180° polarization domain wall on the (100) plane of orthorhombic ZrO₂ (space group No. 29, Pca2_1), with the tetragonal pattern kept and the polar layers shifted by half a cell, strained across the polar axis by 0% along a and -1.5% along b by LDA on r2SCAN+rVV10 geometries (remark: not checked against measurements; the cell's two walls differ) => domain wall energy density 471 mJ/m²
180° polarization domain wall on the (010) plane of orthorhombic HfO₂ (space group No. 29, Pca2_1), with the tetragonal pattern reversed and the polar layers shifted by half a cell, at -3% biaxial strain across the polar axis by r²SCAN (remark: not checked against measurements) => domain wall energy density 307.8 mJ/m², E_b for whole-wall migration by one step, oxygen staying within its cation tetrahedron 425.5 mJ/m², polarization discontinuity across the wall, O retained in its cation tetrahedron 124.2 μC/cm2